When Pt2 Si4 Zr3 (space group C2/m) is calculated with TASK, the 589 nm reflectivity is 51.62 %, the refractive index n (λ = 589 nm) is 3.429, the extinction coefficient k at 589 nm is 2.956, the refractive index n (λ = 193 nm) is 2.012 and the extinction coefficient k at 193 nm is 2.146.

We ran HSE on Au1 Nb1 (space group P4/mmm) and found that its lowest ω_opt(Γ) (< 0 if imaginary) is 133.7 cm⁻¹.